First-principles data

| formula | symmetry | case | method | result |
|---|---|---|---|---|
| Fe3Al2Si3 | P-1 | Pd substituting for Al (13-fold site), 1 in 8 | DFT-r2SCAN | lattice constant a 4.580 Å; lattice parameter b 6.278 Å; lattice parameter c 7.408 Å; avg. dopant–NN distance (13 neighbors) 2.698 Å; relative variation of the volume per atom 0.752 % |
| Ni2H | P-3m1, trigonal | - | DFT-r2SCAN | lattice constant a 2.517 Å; lattice parameter c 4.188 Å |
| Pd4Ag3 | C2/m | - | DFT-r2SCAN | lattice constant a 4.910 Å; lattice parameter b 19.74 Å; lattice parameter c 2.794 Å; density 11.18 g cm⁻³; ⟨d_NN⟩ 2.792 Å; avg. distance from Ag to its 12 NNs 2.824 Å |
| Zn2STe | R3m | - | DFT-r2SCAN | lattice constant a 4.074 Å; lattice parameter c 19.98 Å |